1. Tl3GeO6 in Cmc21: r²SCAN bulk modulus 117 GPa
2. Ag$_2$BeSnS$_4$ in I$\bar{4}$: r²SCAN bulk modulus 66 GPa
3. platinum diselenide (PtSe$_2$) in R$\bar{3}$m: r²SCAN+D4 bulk modulus 41 GPa
4. MnV2O6 in Pbcn: r²SCAN+U bulk modulus 135 GPa
5. Cs$_2$CuNbTe$_4$ in Fddd: r²SCAN bulk modulus 14 GPa
6. titania (TiO$_2$) in Pbcn: r²SCAN bulk modulus 210 GPa; vs measured: TiO2 (rutile, P42/mnm): bulk modulus = 215.5 GPa (adiabatic, ultrasonic)
7. Cs$_2$CdTe$_2$ in Ibam: r²SCAN+rVV10 bulk modulus 17 GPa
8. In$_2$SbTe in P4/mmm: r²SCAN bulk modulus 52 GPa
9. CoRhIrS4 in Imma: r²SCAN+rVV10 bulk modulus 111 GPa
10. scandium monotelluride (ScTe) in P6$_3$/mmc: r²SCAN+rVV10 bulk modulus 71 GPa
11. Ba$_2$CaBi$_2$ in Pnma: r²SCAN+rVV10 bulk modulus 19 GPa
12. marcasite-type osmium diantimonide: r²SCAN+rVV10 bulk modulus 145 GPa